First-principles data

formula & symmetry & case & functional & remark & E$_{surf}$ with the bulk solid and H$_2$ molecules as reference states [J/m^2] \\
\hline
diamond-cubic Ge & Fd-3m & (001) surface, 9.9 Å film, hydrogen-capped & PET-OMat-S (machine-learned potential) & - & 0.473 \\
zinc-blende SiGe(110) slab & - & hydrogen-terminated film, 3.9 Å thick & PBEsol & - & 0.235 \\
diamond cubic Si & Fd-3m & (001) surface, 8.2 Å film, hydrogen-capped & r2SCAN & doubtful: it includes the strain energy of another functional's geometry & 0.522 \\
2H-SiC & P63mc & (10-10) surface, 8.0 Å film, hydrogen-capped & LDA & - & -0.275 \\